{"formula": "a free-standing (111) film of 5 cation layers cut from non-polar orthorhombic (Pbcn) HfO2", "case": "indexed on a 4.9 × 5.7 × 5.2 Å cell, with 1 HF taken up on each face per 48 Å² cell", "xc": "one-shot HSE06 on r²SCAN+rVV10 orbitals and geometries", "remark": "this method missed its lab check; sensitive to the arrangement of H; the k-mesh can miss a band edge", "ionisation energy (from the bulk band edge, mean of both faces) [eV]": 8.79}
{"formula": "a free-standing (001) film of 2 cation layers cut from polar orthorhombic (Pca21) ZrO2", "case": "polar axis c, with 1 × (OH⁻ added on the positive face and H⁺ added on the negative face) per 27 Å² cell", "xc": "one-shot HSE06 on r²SCAN+rVV10 orbitals and geometries", "remark": "not checked against measurements; it may have no barrier to the lower form; sensitive to the arrangement of H; only metastable; the k-mesh can miss a band edge", "ionisation energy (polarization's positive face) [eV]": 7.50, "ionisation energy (polarization's negative face) [eV]": 7.20, "electron affinity (polarization's positive face) [eV]": 2.30, "electron affinity (polarization's negative face) [eV]": 2.01, "computed band gap (counting any surface states) [eV]": 5.20}